Q: What does PBE give for tetragonal MgHg4Te5(100) surface [I-4m2, tetragonal] (9.2-Å-thick slab) (remark: doubtful: it includes the strain energy of another functional's geometry)?
A: The surface energy is 0.19 J/m2.

Task: estimate the PBEsol result for CaC2-II(010) surface (8.2-Å-thick slab).
Answer: surface energy 0.92 J/m2

Task: estimate the PBEsol result for orthorhombic AuAl(001) surface [Pnma, orthorhombic] (6.3-Å-thick slab).
Answer: surface energy 1.30 J/m2

Q: What does PBE give for orthorhombic TaW(010) surface [Cmmm, orthorhombic] (9.3-Å-thick slab)?
A: The surface energy is 2.70 J/m2.

Task: estimate the RPBE result for fluorite-type PtAl2(111) surface (17.0-Å-thick slab) (remark: doubtful: it includes the strain energy of another functional's geometry).
Answer: surface energy 1.10 J/m2

Task: estimate the rSCAN result for the (11-20) surface of BiSb [R3m] (8.9 Å film) (remark: doubtful: it includes the strain energy of another functional's geometry).
Answer: surface energy 0.28 J/m2

Q: What does r2SCAN give for tetragonal LaRhGe3(100) surface [I4mm, tetragonal] (6.6-Å-thick slab)?
A: The surface energy is 1.03 J/m2.

Q: What does PBEsol give for the (11-20) surface of Cd2PCl [R3m] (8.6 Å film)?
A: The surface energy is 0.22 J/m2.

Task: estimate the LAK result for bronze-phase TiO2(001) surface (6.3-Å-thick slab) (remark: doubtful: it includes the strain energy of another functional's geometry).
Answer: surface energy 0.63 J/m2
Experimentally, TiO2 (rutile, P42/mnm) has a mean surface energy of 2.2 J/m² (anhydrous surface).

Task: estimate the rev-vdW-DF2 result for tetragonal Hf3CN2(110) surface [I4/mmm, tetragonal] (4.6-Å-thick slab) (remark: doubtful: it includes the strain energy of another functional's geometry).
Answer: surface energy 2.11 J/m2

Task: estimate the PBE result for trigonal YScAlN3(11-20) surface [P3m1, trigonal] (9.5-Å-thick slab) (remark: doubtful: it includes the strain energy of another functional's geometry).
Answer: surface energy 1.99 J/m2

Q: What does MACE-MPA-0 (machine-learned potential) give for rhombohedral SnPbSi6(11-20) surface [R3m, rhombohedral] (8.2-Å-thick slab)?
A: The surface energy is 0.64 J/m2.

Q: What does r2SCAN give for monoclinic Ni3In2Sb2(010) surface [Cm, monoclinic] (4.1-Å-thick slab) (remark: doubtful: it includes the strain energy of another functional's geometry)?
A: The surface energy is 1.02 J/m2.

Task: estimate the PBEsol result for tetragonal TiNbO4(100) surface [I-4m2, tetragonal] (7.8-Å-thick slab).
Answer: surface energy 0.66 J/m2

Task: estimate the PBEsol result for trigonal AuCuSb2(10-10) surface [P-3m1, trigonal] (11.1-Å-thick slab).
Answer: surface energy 0.52 J/m2

Q: What does PBE give for the (001) surface of IrRu2NiGe2 [P-4m2] (6.2 Å film)?
A: The surface energy is 1.40 J/m2.

Q: What does PBEsol give for CsCl-type CoSi(110) surface [Pm-3m, cubic] (9.7-Å-thick slab)?
A: The surface energy is 1.13 J/m2.

Task: estimate the optB88-vdW result for monoclinic CaAgZn(001) surface [C2/m, monoclinic] (5.3-Å-thick slab) (remark: doubtful: it includes the strain energy of another functional's geometry).
Answer: surface energy 0.95 J/m2

Task: estimate the PBEsol result for orthorhombic Zr2TiN3(001) surface [Immm, orthorhombic] (9.4-Å-thick slab).
Answer: surface energy 2.86 J/m2

Task: estimate the PBE result for the (11-20) surface of In2PSb [R3m] (6.7 Å film).
Answer: surface energy 0.41 J/m2

Task: estimate the r2SCAN result for cubic CuAl3(111) surface [Pm-3m, cubic] (9.0-Å-thick slab).
Answer: surface energy 0.80 J/m2

Task: estimate the r2SCAN result for γ-Y2Si2O7(010) surface (5.4-Å-thick slab).
Answer: surface energy 1.24 J/m2

Q: What does PET-OMAD-S (machine-learned potential) give for cubic Pd(111) surface [Fm-3m, cubic] (11.4-Å-thick slab)?
A: The surface energy is 1.54 J/m2.
As measured, Pd (fcc, Fm-3m) has a mean surface energy of 2.1 J/m².

Task: estimate the PET-OMat-S (machine-learned potential) result for the (010) surface of Ti2HfCN2 [Imm2] (8.7 Å film).
Answer: surface energy 1.25 J/m2

Task: estimate the PET-OMat-S (machine-learned potential) result for rhombohedral MgAl2N2(11-20) surface [R-3m, rhombohedral] (7.6-Å-thick slab).
Answer: surface energy 1.85 J/m2

Q: What does MACE-MPA-0 (machine-learned potential) give for o-HfO2(010) surface [Pca21, orthorhombic] (10.1-Å-thick slab)?
A: The surface energy is 1.63 J/m2.

Q: What does rVV10 give for orthorhombic RuB2(100) surface [Pmmn, orthorhombic] (4.3-Å-thick slab) (remark: doubtful: it includes the strain energy of another functional's geometry)?
A: The surface energy is 2.88 J/m2.

Q: What does revPBE give for orthorhombic HfIrSi2(100) surface [Pmn21, orthorhombic] (6.1-Å-thick slab) (remark: doubtful: it includes the strain energy of another functional's geometry)?
A: The surface energy is 1.35 J/m2.

Task: estimate the WC result for the (110) surface of Mo [Im-3m] (6.6 Å film) (remark: doubtful: it includes the strain energy of another functional's geometry).
Answer: surface energy 3.27 J/m2
In experiments on Mo (bcc, Im-3m), the mean surface energy is 2.2 J/m².

Task: estimate the PBEsol result for orthorhombic Ga3As2Sb(010) surface [Imm2, orthorhombic] (18.6-Å-thick slab).
Answer: surface energy 0.69 J/m2

Task: estimate the r2SCAN+rVV10 result for the (10-10) surface of hcp Y [P63/mmc] (9.3 Å film).
Answer: surface energy 1.16 J/m2

Q: What does LDA give for orthorhombic CdPdO2(110) surface [Pmna, orthorhombic] (7.0-Å-thick slab) (remark: doubtful: it includes the strain energy of another functional's geometry)?
A: The surface energy is 1.20 J/m2.